{"formula": "BAl3N4", "sg": "P3m1", "xc": "PET-MAD-S 1.6 (machine-learned potential)", "mean atomic volume [Å3/atom]": 9.3}
{"formula": "Sn2CO", "sg": "R-3m", "xc": "DFT (PBE)", "calculated band gap Eg [eV]": 0.00}
{"formula": "MgCu2SnS4", "sg": "I-4", "xc": "DFT (PBEsol)", "directionally averaged hole effective mass (harmonic mean) [mₑ]": 0.256}
{"formula": "full-Heusler CrCo2Si", "xc": "vdW-DF-cx", "calculated band gap Eg [eV]": 0.00}